Simulation summary

r2SCAN + SOC run on Sr2GeSe4 in Ama2, holes finished: maximum S²σ/τ at 300 K = 11 ×10¹⁰ W/(m K² s), maximum S²σ/τ at 600 K = 18 ×10¹⁰ W/(m K² s), maximum S²σ/τ at 900 K = 20 ×10¹⁰ W/(m K² s)
r2SCAN and HSE06 run on Lu2CuO4 in I4/mmm, no. 139 finished: frequency of the most intense IR-active phonon = 284 cm-1, integrated IR intensity (strongest peak) = 1387 km/mol, total infrared intensity = 4914 km/mol, ω_LO,max = 729 cm-1